Formula & Symmetry & System & Theory & Remark & ΔE$_f$ [eV per atom] \\
\hline
Ba$_2$TlReO$_6$ & #225 & - & DFT-PBE & - & -1.94 \\
InGa$_2$AlO$_6$ & #146 & - & DFT (r2SCAN) & - & -2.32 \\
PdCo$_2$P$_2$O$_8$ & #14 & - & PBE+U & - & -1.97 \\
Ca$_3$Ag$_3$SbPAs & #174 & - & DFT-PBEsol & - & -0.76 \\
PtCoAl4 & I422 & - & DFT (LDA) & doubtful: it includes the strain energy of another functional's geometry & -0.54 \\
SiTeO$_4$ & #65 & - & MACE-MPA-0 (machine-learned potential) & - & -1.71 \\
Sc$_2$In$_3$AlN$_6$ & #69 & Fmmm ordering, 67% unlike pairs & DFT (r2SCAN) & - & -0.83 \\
HfW$_3$S$_4$O$_4$ & #65 & - & DFT-PBEsol & doubtful: it includes the strain energy of another functional's geometry & -1.41 \\
Na$_2$ZnGe & #63 & - & SevenNet-0 (machine-learned potential) & - & -0.17 \\
Sn$_2$GeSe$_3$ & #164 & - & DFT-PBE & - & -0.35 \\
Hf$_2$ZrSnO$_8$ & #25 & - & MACE-MPA-0 (machine-learned potential) & - & -3.12 \\
VSiC$_2$ & #156 & - & rSCAN & doubtful: it includes the strain energy of another functional's geometry & -0.09 \\